Computed values

r²SCAN-D4/SMD//B3LYP-D4 with 12 explicit outer waters gives the aqueous equilibrium [WO2(OH)2(H2O)2] + C6H8O7 ⇌ [WO(C6H6O7)(OH)2] + 3 H2O (ligand, in any protonation state: citrate) (remark: not checked against measurements, and ωB97M-V/SMD's mean absolute error on binding constants is 1.8 log units) a log10 of the equilibrium constant at 25 °C of 4.8.